DFT results

Compound; System; Theory; Remark; ¹³⁹La isotropic hyperfine coupling constant [MHz]; Anisotropic HF constant b of ¹³⁹La (defined by A∥ = a + 2b) [MHz]
A-lanthanum oxide; Y–Y defect pair (Y_La–Y_La), charge +1, spin 1/2, about Cs symmetry, nucleus: La with 7 O at 2.31 to 3.07 Å, 3.07 Å from the atom with the most spin, mean of 2 alike; HSE06; the isotropic part lacks core polarization; -5.19; 3.61